amorphous HfO2 with 6.7 OH per nm², (cyclopentadienyl)tris(dimethylamido)hafnium adsorbed, 1.19 nm² cell by HSE06-D3(BJ)//r2SCAN+rVV10 (remark: not checked against measurements; includes a rearrangement of the surface; one patch of a glass that a learned potential made) → adsorption energy of the intact molecule, negative when bound -1.78 eV
Cu2O(100) with 5.6 bridging OH per nm² (a model of copper's native oxide), bis(ethylcyclopentadienyl)ruthenium adsorbed on a full inhibitor layer of butanethiol (bound by BuSH + OH* → C4H9S* + H2O; 5.6 per nm²), 1.43 nm² cell by rev-vdW-DF2//r2SCAN+rVV10 (remark: not checked against measurements; crowded by its periodic images) → adsorption energy of the intact molecule, negative when bound -0.48 eV
a-TiO2 with an OH site density of 4.1 sites/nm², tetrakis(dimethylamido)titanium adsorbed on a full inhibitor layer of aniline (bound by aniline + OH* → C6H6N* + H2O; 2.7 per nm²), less one molecule per cell,, simulation cell cross-section 1.46 nm² by optB88-vdW//r2SCAN+rVV10 (remark: not checked against measurements; one patch of a glass that a learned potential made) → adsorption energy of the intact molecule, negative when bound -1.72 eV
TiN(111) surface with 1 ML of NH at the lattice positions of the next N layer, MoO2Cl2 adsorbed, simulation cell cross-section 0.93 nm² by RPBE//r2SCAN+rVV10 (remark: not checked against measurements; crowded by its periodic images; the adsorbed molecule is an ion) → adsorption energy of the intact molecule, negative when bound -0.29 eV
dehydrated a-SiO2 (1.4 free OH nm⁻², strained and exposed Si), tricarbonyl(trimethylenemethane)ruthenium adsorbed, simulation cell cross-section 1.45 nm² by rev-vdW-DF2//r2SCAN+rVV10 (remark: not checked against measurements; one patch of a glass that a learned potential made; the slab has a lower form) → adsorption energy of the intact molecule, negative when bound -0.55 eV
a-Si3N4 with 4.3 NH2/nm² and 4.3 NH/nm², bis(ethylcyclopentadienyl)ruthenium adsorbed on a full inhibitor layer of pivalic acid (bound by tBuCOOH + NH2* → C5H9O2* + NH3; 3.4 per nm²), simulation cell cross-section 1.16 nm² by rev-vdW-DF2//r2SCAN+rVV10 (remark: not checked against measurements; one patch of a glass that a learned potential made; the slab has a lower form) → adsorption energy of the intact molecule, negative when bound -0.58 eV
a-Al2O3 with an OH site density of 7.2 sites/nm², MoO2Cl2 adsorbed on a full inhibitor layer of benzotriazole (bound by benzotriazole + OH* → C6H4N3* + H2O; 3.6 per nm²), simulation cell cross-section 1.11 nm² by HSE06-D3(BJ)//r2SCAN+rVV10 (remark: not checked against measurements; one patch of a glass that a learned potential made; the slab has a lower form) → adsorption energy of the intact molecule, negative when bound -0.60 eV
amorphous WO3 with 4.1 OH/nm² (model of the native oxide on W), tricarbonyl(trimethylenemethane)ruthenium adsorbed on a full inhibitor layer of (dimethylamino)trimethylsilane (bound by SiMe3(NMe2) + H* → SiC3H9* + C2H7N; 2.7 per nm²), less one molecule per cell,, simulation cell cross-section 1.46 nm² by rev-vdW-DF2//r2SCAN+rVV10 (remark: not checked against measurements; one patch of a glass that a learned potential made) → adsorption energy of the intact molecule, negative when bound -0.64 eV
bare W(110), tetrakis(dimethylamido)hafnium adsorbed on a full inhibitor layer of acetic acid (bound by AcOH → C2H3O2* + ½ H2; 7.4 per nm²), less one molecule per cell,, 1.48 nm² cell by optB88-vdW//r2SCAN+rVV10 (remark: not checked against measurements) → adsorption energy of the intact molecule, negative when bound -0.70 eV
bare Mo(110) slab, Mo(CO)6 adsorbed on a full inhibitor layer of methanethiol (bound by MeSH → CH3S* + ½ H2; 7.8 per nm²), less one molecule per cell,, simulation cell cross-section 1.54 nm² by r2SCAN+rVV10 (remark: not checked against measurements) → adsorption energy of the intact molecule, negative when bound -0.49 eV
disordered RuO2/Ru(0001) with 3.8 OH nm⁻², a stand-in for ruthenium's native oxide, HfCl4 adsorbed on a full inhibitor layer of bis(dimethylamino)dimethylsilane (bound by SiMe2(NMe2)2 + H* → SiC4H12N* + C2H7N; 1.9 per nm²), simulation cell cross-section 1.57 nm² by optB88-vdW//r2SCAN+rVV10 (remark: not checked against measurements; its electronic state is in doubt; one patch of a glass that a learned potential made) → adsorption energy of the intact molecule, negative when bound -0.68 eV
bare Ru(0001) slab, tetrakis(dimethylamido)titanium adsorbed on a full inhibitor layer of aniline (bound by aniline → C6H6N* + ½ H2; 1.9 per nm²), less one molecule per cell,, simulation cell cross-section 1.57 nm² by r2SCAN+rVV10 (remark: not checked against measurements) → adsorption energy of the intact molecule, negative when bound -2.81 eV
bare Cu(111) slab, tricarbonyl(2,3-dimethylbutadiene)ruthenium adsorbed on a full inhibitor layer of pyridine (bound by pyridine → C5H4N* + ½ H2; 4.7 per nm²), simulation cell cross-section 1.48 nm² by optB88-vdW//r2SCAN+rVV10 (remark: not checked against measurements) → adsorption energy of the intact molecule, negative when bound -0.65 eV
hydroxylated m-ZrO2(-111) surface (4.5 bridging OH/nm²), HfCl4 adsorbed on a full inhibitor layer of acetylacetone (enol) (bound by Hacac + OH* → C5H7O2* + H2O; 3.0 per nm²), less one molecule per cell,, simulation cell cross-section 1.33 nm² by optB88-vdW//r2SCAN+rVV10 (remark: not checked against measurements; the reference layer relaxed to a lower form) → adsorption energy of the intact molecule, negative when bound -1.99 eV
a-Ta2O5 with an OH site density of 4.7 sites/nm², HfCl4 adsorbed on a full inhibitor layer of (dimethylamino)trimethylsilane (bound by SiMe3(NMe2) + H* → SiC3H9* + C2H7N; 3.9 per nm²), simulation cell cross-section 1.27 nm² by ωB97M-V//r2SCAN+rVV10 (remark: not checked against measurements; one patch of a glass that a learned potential made; the slab has a lower form) → adsorption energy of the intact molecule, negative when bound -0.48 eV